First-principles data

PaCF [P63mc] was studied in DFT-r2SCAN, where its magnetic moment equals 0.00 μB per atom.
Zr₃Ce [Pm-3m, #221] was studied in DFT-PBE, where its volume equals 24.4 Å³ per atom.
Within DFT-r2SCAN, an AgBaP(10-12) slab [P6₃/mmc, #194] is found to have an ionization energy of 3.04 eV.
Within VASP (PBEsol), a crystal of GaAs grown at anion share 0.6 and a temperature of 900 °C, with beryllium doping of 10^20.18 per cm³ (remark: in holes, at the solubility limit) is found to have a log10 of the doping limit per cm³ of 20.85.
Pt supported on Rh-covered Pd(111) under an external strain of +0.5% was studied in VASP (RPBE), where its d-band centre equals -2.15 eV, its lowest exchange energy with the second layer equals 0.17 eV, its height of OH above the scaling line equals 0.17 eV and its overpotential of oxygen reduction equals 0.638 V.
Within DFT-HSE06, RhLiSe₂ [P-3m1, #164] is found to have a theoretical least direct gap of 1.54 eV.
Within BEEF-vdW, Al₃BO₆ [Pnma, #62] is found to have a theoretical band gap of 5.44 eV.
Within DFT-PBEsol, a 1.15-µm-thick AlInAs₂ layer doped at 1 × 10¹⁵ cm⁻³ is found to have an energy above the binaries of 10.8 meV per atom.
Al2O3: α-Al2O3 with 1 C, 1 N and 1 H added, and 1 Al removed, in charge state −1, structure df060c was studied in DFT-r2SCAN, where its energy from the start equals -8.85 eV.
Within DFT-r2SCAN, KCaH3 [Pnma] is found to have a volume of 17.5 Å³ per atom.
Within DFT-HSE06, Pb₃B₂O₆ [C2/m, #12] is found to have a theoretical least direct gap of 3.91 eV.
Within DFT-r2SCAN, ThPoO₄ [P4/mmm, #123] is found to have a magnetic moment of 0.00 μB per atom.
tetragonal lead tungstate was studied in HSE06+D3, where its formation energy equals -1.87 eV per atom. In experiments on it, the formation enthalpy is -1122 kJ/mol (298 K).
silver sulfide (Ag₂S) [Cmcm, #63] was studied in an optimally tuned hybrid (PBE-based, with a spin-orbit correction), where its theoretical excess of the least direct gap over the band gap, by the optimally tuned hybrid equals 0.17 eV.
an OsErSi(101) slab [Pnma, #62] was studied in RPBE (remark: on (101), nearest to Os and Si), where its barrier to splitting gaseous N2 in RPBE equals 0.34 eV, its barrier to splitting adsorbed N2 in RPBE equals 1.24 eV, its transition-state energy for splitting N2 in RPBE equals 0.34 eV and its energy of N2's fragments side by side in RPBE equals -1.17 eV.
scheelite-type yttrium orthovanadate was studied in DFT-r2SCAN, where its density equals 4.78 g/cm³, its energy above competing phases equals 23 meV/atom and its cohesive energy equals 6.63 eV/atom. Experimentally, YVO4 (I41/amd) has a density of 4.22 g/cm³ (298 K).
Within G0W0@r2SCAN, rutile titanium dioxide is found to have a theoretical band gap by G0W0 of 3.39 eV. Experimentally, TiO2 (P42/mnm) has a band gap of 3.0 eV (rutile, bulk).
Within DFT-r2SCAN, Pd₂BaSi [Pnma, #62] is found to have a volume of 20.9 Å³ per atom.
ordered Be₃Te₂I₁.₅Br₀.₅ [I-42d, #122] was studied in DFT-HSE06, where its theoretical band gap equals 3.45 eV.
Within r2SCAN+rVV10, BiSbS3 [Pnma] is found to have a volume of 24.8 Å³ per atom.
a Ta₂CsCP₂(001) slab [P4/mmm, #123] was studied in DFT-PBE, where its work function equals 1.77 eV.
Within DFT-r2SCAN, an Ir₃Zr₅Si(11-22) slab [P6₃/mcm, #193] is found to have a surface energy of 1.50 J/m².
the Si–CH₂–Si dimer with H₂N on the left and OH on the right at +0.5% applied strain was studied in r2SCAN ΔSCF with a full core hole, where its N 1s shift equals 0.55 eV and its Si 2p shift of the right atom equals 0.78 eV.
Ca₃H₂CO₄ [C2, #5] was studied in DD-r2SCANH, where its theoretical band gap equals 6.82 eV.